DFT results

Q: What does r2SCAN+U give for triclinic Ti3Cr7La7Ba3O30 in P1?
A: The volume is 12.1 Å³ per atom.

Task: estimate the DFT-r2SCAN result for tetragonal Ru4WSc3(100) surface in P4/mmm.
Answer: WF 3.07 eV

Q: What does DFT-r2SCAN give for tetragonal Nb4Ge4Sb3Te in P4mm?
A: The Wulff-averaged surface energy is 0.68 J/m², the proportion of the equilibrium particle surface occupied by the dominant facet type is 60 %, the equilibrium morphology flatness is 3.3, the elongation of the equilibrium crystal habit is 1, the Wulff shape sphericity Ψ is 0.73 and the ΔEf (5 nm particle) is -0.216 eV/atom.

Q: What does DFT-r2SCAN give for monoclinic TiFeY2O6 in P21/c?
A: The ρ is 5.50 g/cm3, the energy above the convex hull of competing phases is 37 meV atom⁻¹ and the E_coh is 6.71 eV/atom.

Task: estimate the r2SCAN+U result for monoclinic FeKSiO4 in Cc.
Answer: magnetization M 0.00 μB/atom

Task: estimate the DFT-r2SCAN result for CuAlF6 in R-3.
Answer: ρ 4.00 g/cm3, energy above the convex hull of competing phases 36 meV atom⁻¹ and E_coh 4.32 eV/atom

Task: estimate the r2SCAN+rVV10 result for cubic SnCsCl3.
Answer: modulus of elasticity in shear 12 GPa and modulus of elasticity in tension 31 GPa

Q: What does DFT-r2SCAN give for monoclinic WSi2P4 in P21/m?
A: The calculated band gap Eg is 0.00 eV.

Task: estimate the r2SCAN+rVV10 result for cubic BiTlCs2Se3 in P213.
Answer: calculated minimum direct band gap 1.80 eV

Q: What does r2SCAN+U give for KFeGe2SiO8 in P-1?
A: The largest atom-resolved magnetic moment is 3.83 Bohr magnetons, the spontaneous magnetization is 0.00 T and the energy by which FM order is favored over the best competing order is -6 meV per magnetic atom.

Q: What does DFT-r2SCAN give for a neutral Mg vacancy defect in cubic MgO2 in Pa-3?
A: The net magnetic moment of the vacancy supercell relative to the pristine supercell is 2 Bohr magnetons.

Task: estimate the DFT-r2SCAN result for orthorhombic TaSrK2O4F in Pnma.
Answer: volume 18.8 Å³ per atom